Simulation summary

* freestanding (001)-oriented HfO2 thin film 6 cation layers thick, cut from the ferroelectric orthorhombic Pca2_1 phase, polar axis c, with 1 × (3 O replaced by 2 N) on each face per 26 Å² cell, faces named by its polarization as cut: HSE06 on r2SCAN+rVV10 geometries (remark: not checked against measurements) bulk energy of the parent phase with respect to monoclinic P21/c bulk 72.4 meV per cation
* vacuum-separated ZrO2 (001) slab containing 6 cation planes and constructed from the tetragonal structure (space group P42/nmc), indexed on a 3.6 × 3.6 × 5.2 Å cell, with 2 HF taken up on each face per 26 Å² cell: r2SCAN on r2SCAN+rVV10 geometries (remark: not checked against measurements) bulk energy of the parent phase with respect to monoclinic P21/c bulk 79.8 meV per cation
* freestanding (001)-oriented Hf0.5Zr0.5O2 thin film 6 cation layers thick, cut from the ferroelectric orthorhombic Pca2_1 phase, polar axis c, Hf and Zr in alternate planes, 1×2 cell, with 1 × (O²⁻ added on the positive face and O²⁻ taken off on the negative face) per 53 Å² cell: LDA on r2SCAN+rVV10 geometries (remark: not checked against measurements) bulk energy of the parent phase with respect to monoclinic P21/c bulk 43.9 meV per cation